DFT results

* amorphous Al₂O₃ with one added Ba atom, charge state +2, averaged over cells: DD-PBE0 on r2SCAN geometries (remark: not checked against measurements; a learned potential made the glass; a lower path may be missing) barrier to migrate 10 Å from its lowest site 5.46 eV
* 180° ferroelectric domain wall lying in the (314̄0) plane of wurtzite InN, an IDB* broken by a kink at every 3.5 cells, which steps forward by shifting these kinks along, with both directions across the polar axis strained by +2%: r²SCAN (remark: not checked against measurements; one structure has almost no gap) wall energy 204.6 mJ/m², barrier for the whole wall to move one step 77.8 mJ/m²
* rutile-phase TiO₂ containing 2 Al in place of Ti and 1 vacant O site per 8 formula units, most stable candidate in the search, 0% biaxially strained (001) layer with Cm symmetry, rutile prototype axes with b ≥ a, monodomain at 0 K with no strain relaxation: PBEsol (remark: the same calculation in r2SCAN+rVV10 missed its lab check; undoped rutile TiO2 comes out much too soft) lowest principal static permittivity 28.2, middle principal static permittivity 29.4, highest principal static permittivity 78.4
* polar dissociation of an isolated WH₄ molecule by electron impact to isomerized WH₃⁺ and H⁻: PBE0-D3(BJ)//ωB97X-D3(BJ) (remark: not checked against measurements; a ground state's spin is unsure) thermochemical threshold energy at 0 K 10.81 eV
* amorphous In-Ga-Zn oxide (In:Ga:Zn = 5:1:6), O atom (bonded to 2 In and 1 Ga; 3.66 Å from the defect) at an O vacancy (charge +2; the missing O was bonded to 2 In and 1 Zn; nearest metals Zn at 2.1 Å, In at 2.4 Å, In at 2.4 Å, Zn at 3.0 Å and In at 3.3 Å): LAK on r2SCAN geometries (remark: such values missed their lab check; a learned potential made the glass; includes a lasting rearrangement of the glass) quadrupole coupling C_Q of ¹⁷O 3.67 MHz
* α-aluminium oxide, C_Al defect, charge 0, C3 symmetry, atom: the defect's C, with 3 O as neighbours: r²SCAN on-site force constant (stiffest axis, with all other atoms held) 38.5 eV/Å², on-site force constant (middle axis, with all other atoms held) 38.3 eV/Å², on-site force constant (softest axis, with all other atoms held) 14.9 eV/Å²
* tetragonal niobium monoarsenide (NbAs) [I4₁md], free-standing 1.18 nm thick (001) film, asymmetric slab of 8 atomic layers, Nb-terminated top surface, T = 300 K, transport along the lower-conductivity in-plane <100> direction: RPBE on rescaled r2SCAN geometries (remark: not checked against measurements) ballistic conductance per width 4.24 G₀/nm, ballistic conductance per cross-sectional area 0.277 ×10¹⁵ S/m², ratio to the bulk's ballistic conductance per area 5.17, ratio to the bulk's conductivity (at the same constant relaxation time) 3.69, share of the ballistic conductance in the majority spin channel 53 %
* amorphous Ga₂O₃, Ga atom (bonded to 4 O; 3.60 Å from the defect) at interstitial H (charge -1; as H on metal; nearest metals Ga at 1.6 Å, Ga at 2.8 Å, Ga at 2.9 Å, Ga at 3.0 Å and Ga at 3.2 Å): r²SCAN (remark: not checked against measurements; a learned potential made the glass; usually not the lowest form at this charge; without the cell's charged background, about 0.2 eV higher per unit of positive charge; with the core hole its sign may differ) initial-state Ga 1s binding-energy shift (relative to its element's mean in the defect-free film) 0.36 eV, initial-state Ga 1s binding-energy shift (relative to the same atom without the defect) 0.02 eV
* gas-phase reaction Al(Me-amd)(CH3)2 → Al(CH3NC(CH2)NCH3)(CH3) + CH4, Me-amd: N,N'-dimethylacetamidinate: optB88-vdW//PBE0-D3(BJ) (remark: not checked against measurements) reaction enthalpy at 298 K 128.2 kJ/mol
* gas-phase DEA reaction SbHCl + e⁻ → SbCl⁻ + H: PBE0-D3(BJ)//ωB97X-D3(BJ) (remark: not checked against measurements) thermochemical threshold energy at 0 K 0.96 eV
* AlI adsorbed on Al-terminated Al3Ta(110): r2SCAN+rVV10//rev-vdW-DF2 (remark: the same calculation in rev-vdW-DF2 missed its lab check; the surface itself rearranges; some starts fell apart, so it may be short-lived) adsorption energy (negative if bound) -2.00 eV, formation energy (against Al(s), HI(g) and H2(g)) -1.15 eV
* gas-phase reaction Bi(NMe2)3 + NH3 → Bi(NH2)(NMe2)2 + HNMe2: PBE0-D3(BJ) (remark: not checked against measurements) reaction enthalpy at 298 K 4.3 kJ/mol, reaction entropy at 298 K and 1 bar 32 J/(mol K)
* Si DB (three C back bonds) with the DB atom replaced by P near the interface of SiO₂ on the (0001) and (000-1) faces of 4H-SiC, 0.8 Å deep in 4H-SiC, interface 1, Si-face (0001) 4H-SiC/SiO₂: HISS (remark: one site in one model; shallow levels aren't counted) stable charge with the Fermi level at the VBM of 4H-SiC 2 e, stable charge with the Fermi level at the CBM of 4H-SiC 0.00 e
* Co + OAc dissociation channel of the isolated Co(OAc) molecule: r2SCAN-D4//ωB97X-D3(BJ) (remark: not checked against measurements) bond dissociation energy at 0 K 3.53 eV
* Be/O co-doped AlN (2.08% Be on metal sites, 2.08% O on anion sites) constrained to the flat-layered hexagonal geometry, stress-free, Al₄₇BeN₄₇O SQS supercell, one configuration: r²SCAN (remark: not checked against measurements) energy relative to the wurtzite phase 229.8 meV per formula unit
* 4H-SiC [P63mc], interstitial O, 4H polytype, charge -2: HSE06 distance from O to C (the 4th to 6th nearest C) 2.31 Å, stretching force constant between O and C (the 4th to 6th nearest C) 8.5 eV/Å²
* adsorbed layer of Br atoms on Si-terminated Mo₃Si(110), 1.35 nm² surface supercell: r2SCAN+rVV10//rev-vdW-DF2 (remark: not checked against measurements; the surface itself rearranges; lies above a mixture of thinner and denser layers in rev-vdW-DF2) mean formation energy per adsorbate (9.6 per nm², against Br2(g)) -1.44 eV
* OH-terminated wz-CoO(0001), 5.7 bridge-bonded OH per nm², a model for cobalt's native oxide, reaction [C2H3O2]* + MoCl5 → Cl* + [C2H3O2]MoCl4* at a full inhibitor layer of acetic acid (bound by AcOH + OH* → C2H3O2* + H2O; 5.7 per nm²), less one molecule per cell,, 1.40 nm² surface unit cell: rev-vdW-DF2//r2SCAN+rVV10 (remark: not checked against measurements; from a constrained structure, not a true saddle; its electronic state is in doubt; this method nearly closes the oxide's gap) transition-state energy (relative to the separated reactants) -0.38 eV, activation barrier (from the adsorbed state) 0.86 eV
* monoclinic indium gallium zinc oxide (InGaZnO₄) [P2/m], Mg_Zn–W_In pair, Ga and Zn ordered in rows, charge +3, on the In site with 6 O at 2.15 to 2.21 Å, atom: W with 6 O at 1.87 to 2.05 Å, part of the defect: PBEsol ΔSCF on r2SCAN geometries (remark: such values missed their lab check, which had only other elements; less sure, as charge may have moved towards the hole) core-level W 4f binding-energy shift (relative to W on Ga's site at charge +3) -0.37 eV
* gaseous SnBrI2, name: bromodiiodotin: binary-encounter-Bethe (BEB) theory on Hartree-Fock orbitals with an ωB97M-V threshold (remark: not checked against measurements) peak total electron-impact ionization cross section 17.9 Å², electron energy at the peak of the ionization cross section 55 eV
* perovskite SrTiO₃ with 1 Mg and 2 Nb both substituting for Ti per 4 formula units, zero-stress geometry in P1, lowest-energy atomic arrangement found, axes chosen so that a_pc ≤ b_pc ≤ c_pc: LDA (remark: not checked against measurements; functionals disagree on how polar it is; the cell is polar, so this may be a frozen ferroelectric's response; omits the quantum motion that keeps real SrTiO3 non-polar; includes local shifts around the defects) ionic polarization from formal charges 4.0 μC/cm²
* one Sb atom on a substrate-free 1T-ZrS₂ single layer with an isolated S vacancy in the upper atomic plane of S: r2SCAN+rVV10 (remark: this method missed its lab check; may not be converged) binding energy (at its deepest site, against the free atom, positive if bound) 2.94 eV, energy relative to the free atom (at the transition state for passing through) 0.92 eV, energy relative to bulk Sb (at its deepest site) -0.15 eV, energy relative to bulk Sb (at the transition state for passing through) 3.71 eV, energy relative to an adatom on the pristine sheet (at its deepest site) -2.55 eV, energy relative to an adatom on the pristine sheet (at the transition state for passing through) 1.31 eV
* amorphous In-Ga-Zn-O (In:Ga:Zn = 5:1:3), In atom (bonded to 5 O; to 4 O without the defect; 3.47 Å from the defect) at an O vacancy (charge +2; the missing O was bonded to 1 Ga and 2 Zn; nearest metals Zn at 2.4 Å, Ga at 2.5 Å, Zn at 2.7 Å, Zn at 3.0 Å and Zn at 3.4 Å): LAK on r2SCAN geometries (remark: such values missed their lab check, which had only other elements; a learned potential made the glass; includes a lasting rearrangement of the glass; the sign means little, as η is near 1) quadrupole coupling C_Q of ¹¹⁵In -254 MHz
* polar dissociation of an isolated C₂F₃Br molecule by electron impact to isomerized CFBrCF⁺ and F⁻, parent molecule: bromotrifluoroethylene: PBE0-D3(BJ)//ωB97X-D3(BJ) (remark: not checked against measurements; a ground state's spin is unsure) thermochemical threshold energy at 0 K 11.55 eV
* wurtzite GaN [P63mc], N on Ga's site, net spin 1 μB at charge +1 and 0 μB at charge 0: r²SCAN (remark: from an extrapolated curve; such barriers missed their lab check, and real ones can be far lower) classical capture barrier from the configuration-coordinate curves (hole capture at charge 0) 0.21 eV
* amorphous In-Ga-Zn oxide (In:Ga:Zn = 1:3:2), In atom (bonded to 5 O; 3.00 Å from the defect) at interstitial H (charge -1; as a hydroxyl; nearest metals Ga at 2.5 Å, Zn at 2.5 Å, Ga at 2.6 Å, In at 3.0 Å and Zn at 3.4 Å): r²SCAN (remark: not checked against measurements; a learned potential made the glass; metals trap two of the electrons, and in HSE06 such forms are almost never as stable as charge +1; without the cell's charged background, about 0.2 eV higher per unit of positive charge; with the core hole its sign may differ) initial-state In 1s binding-energy shift (relative to its element's mean in the defect-free film) 0.18 eV, initial-state In 1s binding-energy shift (relative to the same atom without the defect) -0.01 eV
* isolated neutral H–Br atom pair, lowest state found, positive when the dipole vector (− to +) points toward Br: scalar-relativistic r2SCAN dipole moment (0.25 Å apart) -0.22 D, dipole moment (0.3 Å apart) -0.28 D, dipole moment (0.35 Å apart) -0.35 D, dipole moment (0.4 Å apart) -0.44 D, dipole moment (0.45 Å apart) -0.53 D, dipole moment (0.5 Å apart) -0.61 D
* clean anatase TiO₂(101) with adsorbed SiH₂Cl₂, molecular adsorption, coverage 0.86 nm⁻²: r2SCAN+rVV10 (remark: at best metastable, as a reacted form is lower in r2SCAN+rVV10) net Bader charge on the adsorbate 0.05 e, vacuum level shift on adsorption -0.58 eV
* vacancy-compensated Al-doped Pca2₁ Hf₀.₅Zr₀.₅O₂, Al on 6.25% of cation sites and vacancies on 1.56% of O sites, -3% biaxially strained (001) film, disorder represented by a single Hf₁₅Zr₁₅Al₂O₆₃ SQS, concerted polarization flip, polar and spacer layers exchanging roles: LDA (remark: the same calculation in r2SCAN+rVV10 missed its lab check; real films switch at far lower fields) intrinsic coercive field from the path's steepest slope (forward) 8.7 MV/cm, intrinsic coercive field from the path's steepest slope (backward) 5.1 MV/cm
* baddeleyite-type hafnium dioxide, La_Hf defect, defect charge of -1: r²SCAN (remark: such values missed their lab check) initial-state O 1s binding-energy shift from the perfect crystal (one atom 2.2 Å from the defect's centre) -0.46 eV, initial-state O 1s binding-energy shift from the perfect crystal (one atom 2.3 Å from the defect's centre, the lower in value of 2 sorts there) -0.60 eV, initial-state O 1s binding-energy shift from the perfect crystal (one atom 2.3 Å from the defect's centre, the higher in value of 2 sorts there) -0.38 eV, initial-state O 1s binding-energy shift from the perfect crystal (mean over 3 atoms 2.4 Å from the defect's centre, the lower in value of 2 sorts there) -0.45 eV, initial-state O 1s binding-energy shift from the perfect crystal (one atom 2.4 Å from the defect's centre, the higher in value of 2 sorts there) -0.32 eV, initial-state O 1s binding-energy shift from the perfect crystal (one atom 3.6 Å from the defect's centre) -0.10 eV
* a-Zr₂Al₂O₇, reaction Zr-O + H2O → Zr-OH + H-O of one molecule with one Zr-O bond, single typical site: bond length 2.06 Å, Zr under attack with 8 O neighbors, departing O with 3 Zr neighbors and angles to the bond of 111° and 121°: r2SCAN+rVV10 (remark: a learned potential made the glass; other bonds change too) zero-point correction to the energy of the molecule beside the bond before it reacts (relative to the free gas and the empty glass) 0.13 eV
* near-interface V_O at the 4H-SiC(0001)/Al₂O₃ interface, a-Al₂O₃/4H-SiC(0001) Si-face, interface 1, 5.4 Å into the a-Al₂O₃, site bonded to 3 Al: HSE06 (remark: one site in one model; one charge is only metastable; this method missed its lab check; includes rebonding) vertical level above valence band of 4H-SiC (charge +1 to 0) 1.67 eV, relaxation energy after the vertical transition (charge +1 to 0) 1.80 eV, mass-weighted displacement ΔQ between the charge states (+1/0) 4.1 amu^½ Å